Calculated properties

* gas-phase dissociative electron attachment e⁻ + AsCl2(OiPr) → AsCl(OiPr)⁻ + Cl: ωB97M-V//ωB97X-D3(BJ) (remark: not checked against measurements) 0 K thermochemical threshold energy 2.04 eV
* ZnF₂(110) with a single ZnF₂ unit added, ligand transfer F* + TiCl4 → Cl* + TiFCl3, which hands Cl to the added Zn atom (originally bonded to 5 F), 1.65 nm² surface cell: r2SCAN+rVV10 (remark: the saddle may be that of another motion) Bader charge on the reacting F atom in the transition state -0.67 e, Bader charge on the reacting Ti atom in the transition state 2.12 e, Bader charge on the reacting Cl atom in the transition state -0.61 e